DFT results

Ca3Au2Zn2P4 (P-3m1) by r²SCAN+rVV10 => magnetic moment 0.0 μB per atom
ordered PbTe₀.₅Se₀.₅ (R3̄m) by r²SCAN+rVV10 => density 8.20 g/cm³, energy above competing phases 8 meV/atom, cohesive energy 3.42 eV/atom
Ba8Pd3 (R-3) by DFT-r2SCAN => formation energy -0.3 eV per atom
TlBO2 (P21) by r²SCAN+rVV10 => density 6.32 g/cm³, energy above competing phases 52 meV/atom, cohesive energy 5.52 eV/atom